Calculations on Ni3AgCuIn (P-6m2, #187) (at 10 GPa) with DFT (PBE) yield an electronic density of states near the Fermi level (within about 0.2 eV) of 0.599 states/eV per atom. Calculations on indium mononitride (InN) (+1.5% biaxial strain in the (0001) plane) with PBE0 yield a calculated min. direct gap of 1.339 eV. Experimentally, unstrained InN (wurtzite, P63mc) has a band gap of 0.7 eV (298 K, approximate). Calculations on Ag3Cu3Sn2 (Pmm2) (-1.5% biaxial strain in the (001) plane, other dimensions held) with DFT (PBEsol) yield an electronic density of states near the Fermi level (within about 0.2 eV) of 0.265 states/eV per atom, a strain-induced change in total energy of 6.185 meV/atom and an average in-plane stress (σxx + σyy)/2 (tensile > 0) of -3.936 GPa. Calculations on hexagonal close-packed zirconium (+1.12% shear strain between [0001] and [1-100]) with EAM (force field) yield a softest optical mode frequency at q = 0 (negative if unstable) of 89.23 cm⁻¹. Calculations on HfSi3O8 (P3m1, #156) with DFT (PBEsol) yield a formation energy per atom of -2.79 eV per atom. Calculations on ordered CdS0.5Se0.5 (P3m1, #156) (+0.5% uniaxial strain along [11-20]) with DFT (PBEsol) yield a calculated min. direct gap of 0.617 eV. Calculations on germanium(IV) oxide (GeO2) (P6_3/mmc, #194) with r2SCAN meta-GGA yield a calculated Eg of 3.65 eV. Experiment gives GeO2 (amorphous) an optical gap of 5.6 eV (absorption edge, fused glass). With DFT (PBE), we obtain for V2NbMoO8 (Cmmm, #65) (+2% biaxial strain in the (100) plane) a volume per atom of 11.2 Å³/atom.